Simulation summary

Formula  Space group  Case  Theory  Result
HfCu4Cd  F-43m  -  DFT (r2SCAN)  density 10.74 g/cm3; E_compound − E_competing phases -24 meV atom⁻¹; cohesive energy of the solid 4.00 eV/atom; DOS at the Fermi level 0.12 per eV per atom
trigonal AlGeO3  P-31m, no. 162  temperature: 300, mass of: Ge, mass: 28.1  Boltzmann equation in the hybrid HSE06, with Ge's mass set to 28.1  HSE06 Boltzmann-transport mean phonon thermal conductivity at room temperature with mass substitution on one element 58.49 W m-1 K-1; phonon thermal conductivity κ_ph in the best heat-conducting direction at room temperature from HSE06 Boltzmann transport, with the mass of one atomic species altered 70.71 W m-1 K-1; HSE06 Boltzmann-transport lattice thermal conductivity κ_l along the poorest-conducting direction at room temperature after mass substitution on one element 34.05 W m-1 K-1; ratio of maximum to minimum directional lattice thermal conductivity at room temperature from the Boltzmann transport equation with HSE06 and a modified atomic mass for one element 2.08; mean lattice thermal conductivity κ_l at room temperature from HSE06 Boltzmann transport, with all elements monoisotopic and one assigned a different mass 59.19 W m-1 K-1; average fractional linewidth Γ/ω at room temperature from the HSE06 phonon BTE with a fictitious mass for one atomic species 0.61 %
Cu3Nb2O8  P-1  -  DFT (r2SCAN)  density 5.59 g/cm3; E_compound − E_competing phases 28 meV atom⁻¹; cohesive energy of the solid 5.52 eV/atom
orthorhombic AgInTeSe  I212121, no. 24  -  AMSET without the carriers' screening of phonons (r2SCAN's bands fitted to HSE06's, with spin-orbit coupling)  AMSET-calculated hole mobility μ_h at room temperature 61 cm²/(V s); AMSET power factor S²σ at optimal hole doping at room temperature 9.2 μW/(cm K²); Seebeck coefficient calculated with AMSET at room temperature and a hole concentration of 10¹⁹ cm⁻³ 284 uV/K; maximum p-type thermoelectric figure of merit at room temperature (assumed κ_L) 0.22; hole drift mobility along the second-best axis at room temperature from AMSET 64 cm²/(V s); 1/τ_POP (holes, pure crystal, 300 K) 43.3 per ps